Computed values

| crystal | system | functional | remark | C_Q (e²qQ/h) of ⁷¹Ga [MHz] |
|---|---|---|---|---|
| low-density a-InGaZnO4 (ρ = 5.53 g/cm³) | Ga atom (bonded to 4 O at 1.79 to 1.89 Å), quenched structure 6, no defects | HSE06 on r2SCAN geometries | such values missed their lab check; a learned potential made the glass | -21.4 |
| Ga2O3 in the amorphous state | Ga atom (bonded to 5 O at 1.90 to 2.00 Å), quenched structure 3, no defects | HSE06 on r2SCAN geometries | such values missed their lab check; a learned potential made the glass | 13.6 |